compound, symmetry, theory, result
AlBaLaO4, P21/m, r²SCAN, per-atom electron population of the occupied Ba(5p) states 5.9; occupied Ba 5p band center relative to the valence band maximum -10.70 eV; per-atom electron population of the occupied La(5d) states 1.2; occupied La 5d band center relative to the valence band maximum -1.99 eV; per-atom electron population of the occupied La(4f) states 0.2; occupied La 4f band center relative to the valence band maximum -1.22 eV
InP2S3Sc6, C2/m, r²SCAN, per-atom electron population of the occupied P(3p) states 4.1; band center ε_3p − EF of occupied P states -3.42 eV; per-atom electron population of the occupied S(3p) states 4.8; band center ε_3p − EF of occupied S states -5.14 eV
C6H18B3Cl6N3Si3, R3c, r2SCAN+rVV10, per-atom electron population of the occupied B(2p) states 1.6; occupied B 2p band center relative to the valence band maximum -3.53 eV; per-atom electron population of the occupied C(2p) states 3.6; occupied C 2p band center relative to the valence band maximum -3.09 eV; per-atom electron population of the occupied Cl(3p) states 5.4; occupied Cl 3p band center relative to the valence band maximum -2.09 eV
half-doped LSMO (SrLaMn2O6), I-42m, r2SCAN+U, per-atom electron population of the occupied La(5d) states 1.1; band center ε_5d − EF of occupied La states -3.86 eV; per-atom electron population of the occupied La(4f) states 0.2; band center ε_4f − EF of occupied La states -2.92 eV; per-atom electron population of the occupied Mn(3d) states 4.8; band center ε_3d − EF of occupied Mn states -4.48 eV
S2SnTa, P-6m2, r²SCAN, per-atom electron population of the occupied Sn(5s) states 1.7; band center ε_5s − EF of occupied Sn states -6.60 eV; per-atom electron population of the occupied Sn(5p) states 2.1; band center ε_5p − EF of occupied Sn states -3.66 eV; per-atom electron population of the occupied Ta(5d) states 4.0; per-atom electron population of the occupied S(3p) states 4.5
Ga3Mg8Sn2, Cmmm, r²SCAN, per-atom electron population of the occupied Ga(4s) states 1.6; band center ε_4s − EF of occupied Ga states -5.91 eV; per-atom electron population of the occupied Ga(4p) states 3.2; band center ε_4p − EF of occupied Ga states -2.31 eV; per-atom electron population of the occupied Sn(5s) states 1.7; band center ε_5s − EF of occupied Sn states -7.56 eV
BaCuSbSe3, Pbam, r2SCAN+rVV10, per-atom electron population of the occupied Ba(5p) states 6.0; occupied Ba 5p band center relative to the valence band maximum -12.95 eV; per-atom electron population of the occupied Cu(3d) states 9.8; occupied Cu 3d band center relative to the valence band maximum -1.61 eV; per-atom electron population of the occupied Sb(5s) states 1.8; occupied Sb 5s band center relative to the valence band maximum -8.99 eV
CrMoNi6, Fmmm, r²SCAN, per-atom electron population of the occupied Mo(4d) states 5.4; band center ε_4d − EF of occupied Mo states -3.33 eV; per-atom electron population of the occupied Cr(3d) states 5.1; band center ε_3d − EF of occupied Cr states -2.33 eV; per-atom electron population of the occupied Ni(3d) states 8.8; band center ε_3d − EF of occupied Ni states -2.12 eV